formula  symmetry  case  method  remark  result
amorphous oxide with a metal composition of In:Ga:Zn = 4:2:3  -  O atom (bonded to 4 In at 2.15 to 2.36 Å), pristine structure from quench run 5  r²SCAN with semicore states  such values missed their lab check; a learned potential made the glass  C_Q(¹⁷O) 2.66 MHz
rutile-phase TiO<sub>2</sub> containing 1 La in place of Ti and 1 F in place of O per 16 formula units  -  lowest-energy configuration found, relaxed to zero stress, space group Cm, parent rutile axes with a ≤ b  GGA-PBEsol  not checked against measurements; the rutile cell is partly reconstructed; the rutile cell can't hold a distortion that may lower it  lattice constant a 4.635 Å; b-axis lattice constant 4.645 Å; c-axis lattice constant 3.009 Å; unit-cell volume per formula unit (V/Z) 32.38 Å^3; maximum deviation of the cell angles from 90° 1.7 deg
hcp Ru  P63/mmc  r2SCAN structure  r²SCAN  -  mean Fermi velocity v<sub>F</sub> 7.59 ×10⁵ m/s
reaction [NbO(OH)3(H2O)2] + C5H8O2 ⇌ [NbO(C5H7O2)(OH)2(H2O)] + 2 H2O in aqueous solution  -  ligand, in any protonation state: acetylacetonate  ωB97M-V/SMD//B3LYP-D4 with 12 explicit outer waters plus a DLPNO-CCSD(T) correction found without them  not checked against measurements, and ωB97M-V/SMD's mean absolute error on binding constants is 1.8 log units  common logarithm of the reaction equilibrium constant at 25 °C 6.0
gaseous SnMe3(NSi2H6)  -  name: (disilylamido)trimethyltin  ωB97M-V//ωB97X-D3(BJ)  not checked against measurements  vertical IP 8.90 eV; adiabatic ionisation energy 8.32 eV
TaI<sub>4</sub>* on Si-terminated TaSi<sub>2</sub>(10-12)  -  -  rev-vdW-DF2  this method missed its lab check on binding energies  harmonic Gibbs free energy of adsorption at 10 Pa and 200 °C -2.36 eV; harmonic Gibbs free energy of adsorption at 10 Pa and 300 °C -2.07 eV; harmonic Gibbs free energy of adsorption at 10 Pa and 400 °C -1.78 eV
clean ruthenium (0001) versus OH-terminated amorphous SiO<sub>2</sub> (4.1 OH/nm²)  -  initial uptake of bis(ethylcyclopentadienyl)ruthenium after the inhibitor butanoic acid (100 Pa; a full layer wherever it stays), precursor supplied at 10 Pa  transition-state theory on optB88-vdW//r²SCAN+rVV10 (no better than guessing on published processes)  r2SCAN+rVV10 missed its lab check on sticking probabilities; first steps on ideal surfaces, not a film's selectivity; one patch of a glass that a learned potential made; the slab has a lower form; this approach missed its lab check on selectivity; uptake on Ru(0001) is rough; uptake on SiO2 is rough  base-10 logarithm of the uptake rate on Ru(0001) relative to SiO<sub>2</sub> at 150 °C -7.7
reaction SiH<sub>3</sub>Cl⁺(g) → SiH<sub>2</sub>Cl⁺(g) + H(g)  -  -  ωB97M-V//ωB97X-D3(BJ)  not checked against measurements  E<sub>diss</sub> at 0 K 0.46 eV